Simulation summary

Formula; Symmetry; Case; Theory; Result
Hf₂SnSiO₈; No. 10; at the lattice parameters of SnGe₂SiO₈; PBE0; calculated band gap 5.61 eV
HgCuAgGeSe₄; No. 82; -1% biaxial strain parallel to (100); GGA-PBEsol; V/N 24.1 Å3/atom
Ru3PtNi2; P3m1; -; r²SCAN; lowest zone-centre optic mode frequency (negative when imaginary) 62.16 cm^-1
BeZn3TeS3; Cm; -; r²SCAN; "average distance from Te to its 4 nearest neighbors 2.536 Å; average distance from S to its 4 nearest neighbors 2.306 Å"